{"formula": "clean (0001) surface of β-Si3N4", "case": "surface Si atom (bonded to 3 N, and to N of the adsorbate; 0.3 Å below the adsorbate-free surface's top heavy atom; one of 3 alike) beside intact adsorbed Ti(NMe2)4, areal coverage of 0.67 per square nanometer", "xc": "HSE06 ΔSCF on r²SCAN+rVV10 geometries", "remark": "its lab check passed, but had no case like this; the surface is metastable, as it has a lower form; at best metastable, as a reacted form is lower", "Si 2p3/2 BE (vs. E_vac of the adsorbate-free surface, one-point calibration to experiment) [eV]": 106.86, "Si 2p3/2 CLS relative to the substrate component [eV]": 0.04}
{"formula": "Si(111)–CH3 (one Si–CH3 bond on each surface Si)", "case": "surface Si atom (bonded to 3 Si, and to C of the adsorbate; 1.9 Å below the adsorbate-free surface's top heavy atom) beside reacted CF2 (turned into C2H3F2 (with CH3 from the slab, on Si)), areal coverage of 0.87 per square nanometer", "xc": "r²SCAN ΔSCF on r²SCAN+rVV10 geometries", "remark": "other products may be lower", "Si 2p3/2 BE (vs. E_vac of the adsorbate-free surface, one-point calibration to experiment) [eV]": 103.45, "Si 2p3/2 CLS relative to the substrate component [eV]": 0.40, "Si 2p3/2 core-level shift excluding final-state screening, relative to the same line of the substrate [eV]": 0.20, "Si 2p3/2 final-state shift vs. the substrate line [eV]": 0.20}
{"formula": "bare Si0.5Ge0.5(100), with buckled dimers (p(2×2))", "case": "surface Si atom (bonded to 2 Ge and Si, and to Mo of the adsorbate; 0.5 Å below the adsorbate-free surface's top heavy atom) beside reacted Mo(CO)6 (split into C5MoO5 (on Ge and Si) and CO (on Si)), coverage 0.82 per nm²", "xc": "PBEsol ΔSCF on r²SCAN+rVV10 geometries", "remark": "its lab check passed, but had no case like this; one random arrangement of the alloy; other products may be lower", "Si 2p3/2 BE (vs. E_vac of the adsorbate-free surface, one-point calibration to experiment) [eV]": 104.13, "Si 2p3/2 CLS relative to the substrate component [eV]": -0.16}
{"formula": "clean C54-TiSi2(001)", "case": "surface Si atom (bonded to 4 Ti and 2 Si, and to Si of the adsorbate; level with the adsorbate-free surface's top heavy atom; one of 2 alike) beside intact adsorbed SiCl2, areal coverage of 0.64 per square nanometer", "xc": "r²SCAN ΔSCF on r²SCAN+rVV10 geometries", "remark": "its lab check passed, but had no case like this; the thin slab distorts; the surface is metastable, as it has a lower form; at best metastable, as a reacted form is lower", "EB(Si 2p3/2) (EF = 0, calibrated to one experimental line) [eV]": 99.15, "Si 2p3/2 CLS relative to the substrate component [eV]": 0.18, "Si 2p3/2 core-level shift excluding final-state screening, relative to the same line of the substrate [eV]": 0.18, "Si 2p3/2 final-state shift vs. the substrate line [eV]": 0.00}
{"formula": "NiSi(010) (clean surface, Pnma indexing, b = shortest axis)", "case": "surface Si atom (bonded to 4 Ni and Si, and to Zr of the adsorbate; 0.2 Å above the adsorbate-free surface's top heavy atom) beside intact adsorbed Zr(NMe2)4, areal coverage of 0.44 per square nanometer", "xc": "r²SCAN ΔSCF on r²SCAN+rVV10 geometries", "remark": "its lab check passed, but had no case like this; the thin slab distorts; the surface is metastable, as it has a lower form; partly dissociated, with a bond stretched by over 18%", "EB(Si 2p3/2) (EF = 0, calibrated to one experimental line) [eV]": 98.62, "Si 2p3/2 CLS relative to the substrate component [eV]": -0.95, "Si 2p3/2 core-level shift excluding final-state screening, relative to the same line of the substrate [eV]": -0.77, "Si 2p3/2 final-state shift vs. the substrate line [eV]": -0.18}